amorphous InGaZnO4, Zn atom (bonded to 4 O and 1 H; to 5 O without the defect; 1.85 Å from the defect) at an O vacancy holding one H (charge -1; as H on metal; the missing O was bonded to 1 Ga and 2 Zn; nearest metals Zn at 1.9 Å, Ga at 2.0 Å, Zn at 2.1 Å, Ga at 2.6 Å and Zn at 2.9 Å) by HSE06 on r²SCAN geometries (remark: such values missed their lab check; a learned potential made the glass; metals trap two of the electrons, and in HSE06 such forms are almost never as stable as charge +1; includes a lasting rearrangement of the glass) => electric quadrupole interaction constant C_Q(⁶⁷Zn) 31.7 MHz